First-principles data

Q: What does r2SCAN+SOC give for RbPBr₃ (#2)?
A: The valence spin splitting is 0.00 meV, the valence spin splitting coefficient α is 0.00 eV Å, the conduction spin splitting is 0.00 meV and the conduction spin splitting coefficient α is 0.00 eV Å.

Q: What does r2SCAN+SOC give for Ba₄PtTi₃O₁₂ (#156)?
A: The valence spin splitting is 0.00 meV and the conduction spin splitting is 0.00 meV.

Task: estimate the r2SCAN+SOC result for BaIn₂Te₂Se₂ (#66).
Answer: valence spin splitting 0.00 meV, valence spin splitting coefficient α 0.00 eV Å, conduction spin splitting 0.00 meV and conduction spin splitting coefficient α 0.00 eV Å

Q: What does r2SCAN+SOC give for AgInBr₄ (#112)?
A: The valence spin splitting is 0.00 meV, the valence spin splitting coefficient α is 0.06 eV Å and the conduction spin splitting is 0.00 meV.

Q: What does r2SCAN+SOC give for HgAuF5 (P-1)?
A: The valence spin splitting is 0.00 meV, the valence spin splitting coefficient α is 0.00 eV Å, the conduction spin splitting is 0.00 meV and the conduction spin splitting coefficient α is 0.00 eV Å.

Q: What does r2SCAN+SOC give for Zn₂SiS₄ (#121)?
A: The valence spin splitting is 0.00 meV and the conduction spin splitting is 0.00 meV.

Q: What does r2SCAN+SOC give for C₈H₁₆CuIN₄S₂ (#15)?
A: The valence spin splitting is 0.00 meV, the valence spin splitting coefficient α is 0.00 eV Å, the conduction spin splitting is 0.00 meV and the conduction spin splitting coefficient α is 0.00 eV Å.

Task: estimate the r2SCAN+SOC result for BeP (C2/m).
Answer: valence spin splitting 0.00 meV, valence spin splitting coefficient α 0.00 eV Å, conduction spin splitting 0.00 meV and conduction spin splitting coefficient α 0.00 eV Å

Task: estimate the r2SCAN+SOC result for MgC₂O₄ (#14).
Answer: valence spin splitting 0.00 meV, valence spin splitting coefficient α 0.00 eV Å, conduction spin splitting 0.00 meV and conduction spin splitting coefficient α 0.00 eV Å

Task: estimate the r2SCAN+SOC result for TlPO₃ (#114).
Answer: valence spin splitting 0.00 meV and conduction spin splitting 52 meV

Q: What does r2SCAN+SOC give for Rb2TiI4Br2 (C2/m)?
A: The valence spin splitting is 0.00 meV, the valence spin splitting coefficient α is 0.00 eV Å, the conduction spin splitting is 0.00 meV and the conduction spin splitting coefficient α is 0.00 eV Å.

Q: What does r2SCAN+SOC give for AlPS4 (I222)?
A: The valence spin splitting is 4 meV and the conduction spin splitting is 0.00 meV.

Q: What does r2SCAN+SOC give for SrMg30ZnO32 (P4/mmm)?
A: The valence spin splitting is 0.00 meV, the valence spin splitting coefficient α is 0.00 eV Å, the conduction spin splitting is 0.00 meV and the conduction spin splitting coefficient α is 0.00 eV Å.

Q: What does r2SCAN+SOC give for BiBSe₃O₉ (#14)?
A: The valence spin splitting is 0.00 meV, the valence spin splitting coefficient α is 0.00 eV Å, the conduction spin splitting is 0.00 meV and the conduction spin splitting coefficient α is 0.00 eV Å.

Q: What does r2SCAN+SOC give for C12H9ClN4OS (P-1)?
A: The valence spin splitting is 0.00 meV, the valence spin splitting coefficient α is 0.00 eV Å, the conduction spin splitting is 0.00 meV and the conduction spin splitting coefficient α is 0.00 eV Å.

Q: What does r2SCAN+SOC give for C₁₀H₆Cl₄O₂P₂ (#4)?
A: The valence spin splitting is 0.00 meV and the conduction spin splitting is 0.00 meV.

Q: What does r2SCAN+SOC give for Rb₂HgZn₂Se₄ (#12)?
A: The valence spin splitting is 0.00 meV, the valence spin splitting coefficient α is 0.00 eV Å, the conduction spin splitting is 0.00 meV and the conduction spin splitting coefficient α is 0.00 eV Å.

Q: What does r2SCAN+SOC give for Cs₅GeP₃ (#62)?
A: The valence spin splitting is 0.00 meV, the valence spin splitting coefficient α is 0.00 eV Å, the conduction spin splitting is 0.00 meV and the conduction spin splitting coefficient α is 0.00 eV Å.

Q: What does r2SCAN+SOC give for Ba2CdPoO6 (Fm-3m)?
A: The valence spin splitting is 0.00 meV, the valence spin splitting coefficient α is 0.00 eV Å, the conduction spin splitting is 0.00 meV and the conduction spin splitting coefficient α is 0.00 eV Å.

Q: What does r2SCAN+SOC give for MgAs₂S₄ (#12)?
A: The valence spin splitting is 0.00 meV, the valence spin splitting coefficient α is 0.00 eV Å, the conduction spin splitting is 0.00 meV and the conduction spin splitting coefficient α is 0.00 eV Å.

Task: estimate the r2SCAN+SOC result for FeAsTe (#4).
Answer: valence spin splitting 86 meV and conduction spin splitting 5 meV

Q: What does r2SCAN+SOC give for Cs2LiRhI6 (P-3m1)?
A: The valence spin splitting is 0.00 meV, the valence spin splitting coefficient α is 0.00 eV Å, the conduction spin splitting is 0.00 meV and the conduction spin splitting coefficient α is 0.00 eV Å.

Q: What does r2SCAN+SOC give for ZrSn₂Br₈ (#12)?
A: The valence spin splitting is 0.00 meV, the valence spin splitting coefficient α is 0.00 eV Å, the conduction spin splitting is 0.00 meV and the conduction spin splitting coefficient α is 0.00 eV Å.

Q: What does r2SCAN+SOC give for C₂H₅ClN₄ (#14)?
A: The valence spin splitting is 0.00 meV, the valence spin splitting coefficient α is 0.00 eV Å, the conduction spin splitting is 0.00 meV and the conduction spin splitting coefficient α is 0.00 eV Å.